First-principles data

Br$_{4}$F$_{2}$SnTl$_{2}$ [C2/m, #12] by DFT (LDA) (remark: doubtful) => directional harmonic mean hole mass ⟨1/m$_{h}$*⟩⁻¹ 1.238 mₑ